Calculated properties

formula  case  method  remark  result
Ag at the coincidence interface of Cu(111) with Ti(0001)  one solute atom per 0.66 nm², matched at 4:3 surface cells, rotated by 30°, Ti strained by -0.6% and -0.6%  DFT-r2SCAN  not checked against measurements; an idealized interface, with no sites tried inside the Ti; the conductor would break within itself first  free-surface segregation energy in copper, solute on the Cu fracture surface, referenced to a bulk substitutional site (negative if bound) -0.58 eV
Bi at the coincidence interface of Cu(111) with Ta-terminated WC-type TaN(0001)  one solute atom per 0.66 nm², matched at 4:3 surface cells, rotated by 30°, TaN strained by -0.6% and -0.6%  DFT-r2SCAN  not checked against measurements; an idealized interface, with no sites tried inside the TaN; the host has moments that may be an artifact; the conductor would break within itself first  solute segregation energy to the free TaN fracture surface relative to a substitutional site in bulk Cu (negative if bound) -3.95 eV
Ru segregant at the coincidence interface between Cu(111) and β-Si3N4(0001)  one solute per 0.50 nm² of interface, lattice-matched at 9:1 surface cells with a 0° twist, mismatch strain of -0.3% and -0.3% taken up by Si3N4  DFT-r2SCAN  not checked against measurements; an idealized interface, with no sites tried inside the Si3N4; the conductor would break within itself first; the fracture surfaces are metastable  free-surface segregation energy in copper, solute on the Cu fracture surface, referenced to a bulk substitutional site (negative if bound) 0.10 eV
Co-doped Σ13 (510)[001] symmetric tilt grain boundary in fcc Cu  0.98 nm² per solute atom  DFT-r2SCAN  not checked against measurements  energy change on moving the solute from a substitutional site in bulk Cu to the free-surface site where cleavage leaves it 0.10 eV
manganese at the coincidence interface of copper (111) with silicon-terminated 3C-SiC(111)  one solute per 0.72 nm² of interface, lattice-matched at 13:9 surface cells with a 13.9° twist, mismatch strain of -1.4% and -1.4% taken up by SiC  DFT-r2SCAN  not checked against measurements; an idealized interface, with no sites tried inside the SiC; may not be fully relaxed; the conductor would break within itself first  free-surface segregation energy in copper, solute on the Cu fracture surface, referenced to a bulk substitutional site (negative if bound) -0.12 eV
Si at the coincidence interface of Cu(111) with Ru(0001)  one solute atom per 0.72 nm², matched at 13:12 surface cells, rotated by 16.1°, Ru strained by -2.7% and -2.7%  DFT-r2SCAN  not checked against measurements; an idealized interface, with no sites tried inside the Ru; the conductor would break within itself first  E(solute on Ru fracture surface) − E(substitutional solute in bulk Cu) -0.40 eV